rMS-RPBEl predicts that Mg2NiGa3 (space group Pmm2) (constrained to the Mg2PdGa3 lattice) has a density of states within about 0.2 eV of the Fermi energy of 0.365 states/eV per atom.
SCAN0 predicts that Hg5Se2Te3 (space group R3m) has a calculated bandgap of 0.00 eV.
r2SCAN+D3(BJ) gives Sr2SiO4 (space group I4/mmm) an electron band mass of 0.54 m₀.
MACE-MPA-0 (machine-learned potential) gives Ti4C2PSe (space group P-6m2) a volume of 13.0 Å³/atom.
rVV10 gives SiBr2Cl (space group C2/m) (external pressure of 0.5 GPa) a calculated bandgap of 3.85 eV.
r2SCAN gives Ag2ZnSiSe2S2 (space group Pc) a calculated density of 4.923 g/cm^3, a mean nearest-neighbour distance of 2.296 Å, a lattice parameter a of 6.600 Å, a unit-cell parameter b of 7.203 Å, a unit-cell edge length c of 10.01 Å and a cell angle beta (conventional cell) of 131.1 °.
r2SCAN+D3(BJ) predicts that PdO2 (space group P63mc) (+1% biaxial strain in the (0001) plane) has a volume of 11.4 Å³/atom.
r2SCAN gives WRh (space group Pmma) (+1.2% isotropic strain within the (010) plane) (remark: without LO-TO splitting) a top zone-centre optical mode of 206 cm-1.
PBEsol predicts that RbLi2Sb (space group Amm2) has an electron band mass of 0.20 m₀.
rVV10 predicts that BaCa2I6 (space group R-3m) (constrained to the BaPb2I6 lattice) (remark: without LO-TO splitting) has a top zone-centre optical mode of 189 cm-1.
LDA predicts that ordered Ta1.5Nb2.5Au (space group Amm2) (remark: doubtful: it includes the strain energy of another functional's geometry) has an E_form of -0.06 eV/atom.
HSE06 predicts that CaLaCd2Si2 (space group Imm2) (remark: doubtful: the cell and its end members may not have kept one structure) has an enthalpy of mixing ΔH_mix from the P63/mmc end members LaCdSi and CaCdSi of 27.15 meV/atom.
HISS predicts that Fe2InPb (space group Imm2) has a magnetization M of 1.36 μ_B/atom.
mTASK predicts that La3AlO (space group Pm-3m) (remark: doubtful) has a density of states within about 0.2 eV of the Fermi energy of 0.532 states/eV per atom.
LDA predicts that LaHgSbO (space group P4/nmm) (remark: doubtful: it includes the strain energy of another functional's geometry) has an E_form of -1.78 eV/atom.
rVV10 gives Hf2SnSSe5 (space group P3m1) an incompressibility of 35 GPa.